{"compound": "Ca2Pd2Bi3", "space_group": "C2/m", "method": "r²SCAN+rVV10", "Pd–Bi nearest-neighbor distance [angstrom]": 2.83, "Ca–Pd nearest-neighbor distance [angstrom]": 3.18}
{"compound": "LuAgS2", "space_group": "I41/amd", "method": "DFT-r2SCAN", "Lu–S nearest-neighbor distance [angstrom]": 2.67, "Ag–S nearest-neighbor distance [angstrom]": 2.69}
{"compound": "phosphophyllite (Zn2Fe(PO4)2·4H2O)", "method": "r²SCAN+U", "H–O nearest-neighbor distance [angstrom]": 0.97, "P–O nearest-neighbor distance [angstrom]": 1.52, "Zn–O nearest-neighbor distance [angstrom]": 1.90, "Fe–O nearest-neighbor distance [angstrom]": 2.13}
{"compound": "Ca2Co2Rh2IrB4", "space_group": "Fmmm", "method": "DFT-r2SCAN", "Co–B nearest-neighbor distance [angstrom]": 2.05, "Rh–B nearest-neighbor distance [angstrom]": 2.09, "Ir–B nearest-neighbor distance [angstrom]": 2.12, "Ca–Rh nearest-neighbor distance [angstrom]": 3.01}
{"compound": "Li8Ta2O9", "space_group": "P-1", "method": "DFT-r2SCAN", "Ta–O nearest-neighbor distance [angstrom]": 1.90, "Li–O nearest-neighbor distance [angstrom]": 1.91}
{"compound": "Ir3Te4S2", "space_group": "C2/m", "method": "DFT-r2SCAN", "Ir–S nearest-neighbor distance [angstrom]": 2.44, "Ir–Te nearest-neighbor distance [angstrom]": 2.59}
{"compound": "Mg2Pt3Au3", "space_group": "Pmmm", "method": "DFT-r2SCAN", "Mg–Pt nearest-neighbor distance [angstrom]": 2.78, "Mg–Au nearest-neighbor distance [angstrom]": 2.79, "Pt–Au nearest-neighbor distance [angstrom]": 2.82, "minimum Au–Au interatomic distance [angstrom]": 2.83}
{"compound": "Sc8ZrN6", "space_group": "R-3", "method": "DFT-r2SCAN", "Sc–N nearest-neighbor distance [angstrom]": 2.17, "Zr–N nearest-neighbor distance [angstrom]": 2.30}
{"compound": "La3MoC3", "space_group": "Cmcm", "method": "DFT-r2SCAN", "Mo–C nearest-neighbor distance [angstrom]": 1.96, "La–C nearest-neighbor distance [angstrom]": 2.63}
{"compound": "ZnAuF6", "space_group": "R-3", "method": "DFT-r2SCAN", "Zn–F nearest-neighbor distance [angstrom]": 2.01, "Au–F nearest-neighbor distance [angstrom]": 2.02}
{"compound": "Rb2NaGeAs2", "space_group": "Ibam", "method": "r²SCAN+rVV10", "Ge–As nearest-neighbor distance [angstrom]": 2.63, "Na–As nearest-neighbor distance [angstrom]": 2.96, "Rb–As nearest-neighbor distance [angstrom]": 3.48}
{"compound": "CrFe2Rh2", "space_group": "C2/c", "method": "DFT-r2SCAN", "minimum Fe–Fe interatomic distance [angstrom]": 2.59, "Cr–Rh nearest-neighbor distance [angstrom]": 2.60}